| compound | space group | system | theory | result |
|---|---|---|---|---|
| Hf5NbN6 | C2/m | -1% uniaxial strain along [100] | MACE-MPA-0 (machine-learned potential) | energy relative to the unstrained cell 1.184 meV/atom; uniaxial stress, positive in tension -3.324 GPa |
| MoZrSe4 | P-6m2, no. 187 | biaxially strained by +2% in the (0001) plane | DFT (LDA) | energy relative to the unstrained cell 9.327 meV/atom; mean in-plane stress, positive in tension 3.583 GPa |
| zinc-blende HgSe | F-43m | -2.4% biaxial strain in the (111) plane | MACE-MPA-0 (machine-learned potential) | energy relative to the unstrained cell 8.265 meV/atom; mean in-plane stress, positive in tension -1.786 GPa |
| TiSiO4 | Cmmm, no. 65 | biaxially strained by +2% in the (001) plane | rigid-ion Morse (force field) | energy relative to the unstrained cell 9.520 meV/atom; mean in-plane stress, positive in tension 7.708 GPa |
| 4H-Ge | P6_3/mmc, no. 194 | biaxially strained by +1% in the (0001) plane | DFT (LDA) | energy relative to the unstrained cell 2.383 meV/atom; mean in-plane stress, positive in tension 1.692 GPa |
| IrCo3Si4 | R3, no. 146 | biaxially strained by -3% in the (0001) plane | DFT-PBE | energy relative to the unstrained cell 26.68 meV/atom; mean in-plane stress, positive in tension -12.46 GPa |
| Cd2Zn6S6TeSe | Pm, no. 6 | under biaxial strain of +3% in the (100) plane, other dimensions fixed | PET-OMAD-S (machine-learned potential) | energy relative to the unstrained cell 17.75 meV/atom; mean in-plane stress, positive in tension 4.033 GPa |
| Bi8Te9 | R-3m, no. 166 | [11-20] axis strained by +2.25%, remaining dimensions unchanged | PET-MAD-S 1.6+D3(BJ) (machine-learned potential) | energy relative to the unstrained cell 3.102 meV/atom; uniaxial stress, positive in tension 1.212 GPa |
| CuNi4FeS8 | F-43m, no. 216 | uniaxial strain ε = +2% along [111] | PET-OMAD-S (machine-learned potential) | energy relative to the unstrained cell 2.142 meV/atom; uniaxial stress, positive in tension 2.383 GPa |
| ordered Sc0.6Al0.4N | R-3m, no. 166 | biaxially strained by +2.4% in the (0001) plane | PET-OMAD-S+D3(BJ) (machine-learned potential) | energy relative to the unstrained cell 17.88 meV/atom; mean in-plane stress, positive in tension 11.89 GPa |
| chalcopyrite ZnGeAs2 | I-42d | +4.5% biaxial strain in the (001) plane | DFT-PBEsol | energy relative to the unstrained cell 26.10 meV/atom; mean in-plane stress, positive in tension 3.980 GPa |
| YScTa2O8 | P2, no. 3 | uniaxial strain ε = -1.6% along [010] | DFT-PBEsol | energy relative to the unstrained cell 1.029 meV/atom; uniaxial stress, positive in tension -1.366 GPa |
| Ag2Na2Cl3Br | Pmm2, no. 25 | biaxially strained by +1.6% in the (001) plane | DFT-PBE | energy relative to the unstrained cell 1.397 meV/atom; mean in-plane stress, positive in tension 0.685 GPa |
| BaCaTi2O6 | Fm-3m, no. 225 | biaxially strained by +1% in the (110) plane | DFT-PBEsol | energy relative to the unstrained cell 2.732 meV/atom; mean in-plane stress, positive in tension 3.611 GPa |
| YZnPO | R-3m, no. 166 | biaxially strained by +1.6% in the (10-10) plane | PET-OMAD-S (machine-learned potential) | energy relative to the unstrained cell 4.877 meV/atom; mean in-plane stress, positive in tension 2.979 GPa |
| GeSi2O6 | C2 | +1.6% biaxial strain in the (001) plane | SevenNet-l3i5 (machine-learned potential) | energy relative to the unstrained cell 1.504 meV/atom; mean in-plane stress, positive in tension 1.109 GPa |